Calculated properties

1. W2C in P-31m, #162, bound Cl–vacancy pair, with the vacancy on the C site,, the lowest of the inequivalent C sites, Cl next to 6 W and 7 C: r²SCAN ħω_min of the three Cl normal modes (frozen host) 31 meV, intermediate ħω of the three localized Cl modes in a rigid host lattice 39 meV, energy of the highest of the three local vibrational modes of Cl in a frozen host lattice 39 meV
2. Mo3Si in Pm-3n, #223, bound Cl–vacancy pair, with the vacancy on the Si site,, Cl next to 12 Mo: r²SCAN ħω_min of the three Cl normal modes (frozen host) 15 meV, intermediate ħω of the three localized Cl modes in a rigid host lattice 15 meV, energy of the highest of the three local vibrational modes of Cl in a frozen host lattice 26 meV
3. AlTi2N in P63/mmc, #194, bound Cl–vacancy pair, with the vacancy on the Al site,, Cl next to 3 Ti: r²SCAN ħω_min of the three Cl normal modes (frozen host) 28 meV, intermediate ħω of the three localized Cl modes in a rigid host lattice 28 meV, energy of the highest of the three local vibrational modes of Cl in a frozen host lattice 31 meV